Computed values

## Hf0.5Zr0.5O2:(In,Ta) in the polar Pca2₁ phase, on 12.5% and 12.5% of cation sites respectively, zero external stress, single Hf12Zr12In4Ta4O64 SQS cell, concerted ferroelectric switching by O migration across the cation layers via Pbcm
PBEsol results
remark: not checked against measurements
ferroelectric switching barrier: 140.8 meV per formula unit
energy difference between the reversed and initial states at fixed dopant positions: 1.6 meV per formula unit
half the switched polarization along c: 68.0 μC cm⁻²

## wurtzite AlN doped with 41.7% Sc on the cation sites, uniform switching path through layered-hexagonal, (0001) film, ε_biax = -1%, one quasirandom Al28Sc20N48 cell
r2SCAN results
remark: not checked against measurements
ferroelectric switching barrier: 254.7 meV per formula unit
energy difference between the reversed and initial states at fixed dopant positions: -2.6 meV per formula unit